Formula; Space group; Case; Functional; Volumetric strain [%]
GeSe2; I-42d; at 4 GPa; HSE06; -15.43
PbCdF4; P4/mmm; at 20 GPa; HSE06; -14.72
trigonal Co2Cu3In5; P3m1, trigonal; pressurized to 8 GPa; r2SCAN; -8.749
V10MnCuSi4; I-42m; at 5 GPa; r2SCAN; -2.256
Au4CuBi4; I-42m; at 6 GPa; r2SCAN; -5.980
rhombohedral Ru3CuGa4; R-3m, rhombohedral; pressurized to 12 GPa; r2SCAN; -5.176
rhombohedral Sb3Te4; R-3m, rhombohedral; pressurized to 4.5 GPa; r2SCAN+D3(BJ); -8.513
Ti4Al2CN; P-31m; at 10 GPa; r2SCAN; -5.539
tetragonal SO3; P-421c, tetragonal; pressurized to 4 GPa; r2SCAN+D3(BJ); -12.32
trigonal Ge3S2Te4; P3m1, trigonal; pressurized to 2 GPa; r2SCAN+rVV10; -5.883
hexagonal Ti3Co2Au3; P-62m, hexagonal; pressurized to 8 GPa; r2SCAN; -4.054
tetragonal Hf4Ru3Zn; P4/mmm, tetragonal; pressurized to 4 GPa; r2SCAN; -2.106
tetragonal Ba2CuSi2O7; P-421m, tetragonal; pressurized to 2 GPa; HSE06; -2.096
hexagonal CoIr3Ge2; P-6m2, hexagonal; pressurized to 6 GPa; r2SCAN; -2.161
tetragonal HfZrNi2Si4; P4mm, tetragonal; pressurized to 6 GPa; r2SCAN; -3.802
Cu2NiSn; R3m; at 7.5 GPa; r2SCAN; -4.504